Q: What does PBEsol on HSE06 geometries give for a defect pair of substitutional Ta on the Hf site and substitutional Mg on the Hf site in baddeleyite-type hafnium(IV) oxide (charge 0, spin 1/2, about C1 symmetry, nucleus: Hf with 7 O at 2.04 to 2.23 Å, 2.23 Å from the atom with the most spin) (remark: this charge is never the stable one; the isotropic part lacks core polarization)?
A: The ¹⁷⁷Hf Fermi contact hyperfine interaction is -12.9 MHz and the axial part (A∥ − A_iso)/2 of the ¹⁷⁷Hf hyperfine tensor is -0.45 MHz.